| formula | symmetry | system | theory | remark | result |
|---|---|---|---|---|---|
| hydroxylated wurtzite ZnO(0001), with 5.6 bridging OH per nm² | - | O atom (in C2H5O; bonded to C, and to Zn of the surface; accepting 2 H bonds from O) of reacted EtOH (split into C2H5O (on Zn) and H (on O)), coverage 0.92 per nm² | r2SCAN ΔSCF on r2SCAN+rVV10 geometries | the slab has an unscreened polarization field; other products may be lower | final-state (screening) contribution to the O 1s binding energy shift from the substrate line 1.01 eV |
| B segregated at the Σ5 (210)[001] symmetric tilt grain boundary in fcc Ir | - | lowest-energy site, one solute atom per 0.83 nm² | r²SCAN | - | nearest Ir neighbor distance of the B solute 2.09 Å; atoms-in-molecules (AIM) charge of the B solute atom 0.35 e; atomic volume of the B solute (Voronoi) 10.5 Å³ |
| gas-phase reaction Ta(NEt)(NEtMe)3 → Ta(NEt)(NEtMe)2 + NEtMe | - | - | ωB97M(2)//PBE0-D3(BJ) | not checked against measurements | ΔH_diss(298 K) of the bond 389.2 kJ/mol |
| Pt in place of one Al atom 4.3 Å below the Al/Rh-terminated RhAl(110) surface | - | - | r2SCAN+rVV10 on rescaled rev-vdW-DF2 geometries | the same calculation in rev-vdW-DF2 missed its lab check on pure metals | reaction energy ΔE for host + Pt(s) → Pt-substituted host + Al(s) 3.02 eV |
| bare (110) face of molybdenum | - | reaction Mo(PhEt)2 → Mo(PhEt)* + PhEt* (Mo(PhEt)2 = bis(ethylbenzene)molybdenum) at a full inhibitor layer of butanal (bound by butanal → C4H7O* + ½ H2; 5.9 per nm²), cell footprint 1.54 nm², gas pressure set to 10 Pa | transition-state theory on r2SCAN+rVV10 | not checked against measurements; a surface atom is drawn up, over an unknown barrier; from a constrained structure, not a true saddle; the final products' energy is unknown; with estimated vibrations | log10 of the site-normalised net rate (s⁻¹) at 150 °C, parallel reactions not considered -94.5; log10 of the site-normalised net rate (s⁻¹) at 250 °C, parallel reactions not considered -76.6; log10 of the site-normalised net rate (s⁻¹) at 350 °C, parallel reactions not considered -64.4 |
| hydroxylated α-Al2O3(0001), with 15.3 bridging OH per nm² | - | C atom (in C2H6Al; bonded to 3 H and Al; C-Al 2.02 Å) of the adsorbed product of the step O-SiMe3* + Al2Me6 → O-Al2Me5* + SiMe4 (earlier: SiMe3(NMe2) binds at O-H and loses NMe2 as HNMe2), coverage 0.73 per nm² | HSE06 ΔSCF on r2SCAN+rVV10 geometries | its lab check passed, but had no case like this; the product may have lower forms | C 1s core-electron binding energy (CEBE) from the adsorbate-free substrate's vacuum level on a scale anchored to one measured line 288.07 eV |
| InAl7N8 | Cm | W in an interstitial position, ordered alloy | G0W0@r2SCAN + r2SCAN relaxation energies | a lower state may be missing; spin-orbit coupling matters here, and is left out; less sure for a partly filled d or f shell; a charge may not be stable; an unsure finite-size correction; the host's gap may be too narrow; not converged with the cell's size; not checked against measurements | ε(+5/+6) − E_v 0.16 eV; ε(+4/+5) − E_v 0.28 eV |
| anatase TiO2/SnO2 (001) superlattice | - | 3/1 cation-plane stacking, zero stress, P-4m2 symmetry | GGA-PBEsol | not checked against measurements | lowest Γ-point optical phonon frequency (24-atom cell, no LO-TO splitting) 58 cm⁻¹; maximum optical phonon frequency at Γ (24-atom cell, LO–TO splitting neglected) 803 cm⁻¹ |
| Dy-doped, O-deficient tetragonal Hf0.5Zr0.5O2 (P42/nmc) with Dy on 6.25% of cation sites and compensating vacancies on 1.56% of O sites | - | fully relaxed, single Hf15Zr15Dy2O63 SQS | r²SCAN | not checked against measurements; 4f levels left out | computed band gap (counting any defect levels) 4.68 eV |
| electron-attachment-induced cleavage of vapor-phase RuO3F2 into neutral RuO2F2 and the atomic oxygen anion | - | - | B2GP-PLYP-D3(BJ)//ωB97X-D3(BJ) | not checked against measurements | E_th (thermochemical, 0 K) -0.44 eV |
| Mn-doped, O-deficient tetragonal HfO2 (P42/nmc) with Mn on 6.25% of cation sites and compensating vacancies on 3.12% of O sites | - | fully relaxed, single Hf30Mn2O62 SQS | LDA | not checked against measurements; the tetragonal cell is distorted, and is tetragonal only on average | one third of the trace of the optical dielectric tensor 5.19 |
| gas-phase dissociation TiMeCl3⁻ → TiMeCl2 + Cl⁻ | - | - | ωB97M-V//ωB97X-D3(BJ) | not checked against measurements; unsure, as CCSD(T) disagrees | D(0 K) 2.90 eV |